DFT results

We ran G0W0 from r2SCAN on F8 K2 Mg3 [C2/m, No. 12] and found that its one-shot GW band gap is 11.65 eV, its calculated band gap minus the separation between the valence band top and the outermost core band (G0W0) is 1.65 eV, its depth of the highest-lying core band below the valence-band maximum from one-shot GW is 10.00 eV, its calculated G₀W₀ quasiparticle gap less the width of the topmost group of valence bands is 8.56 eV, its gap between the outermost core band and the next higher band is 6.91 eV and its upper valence bandwidth (G₀W₀) is 3.10 eV.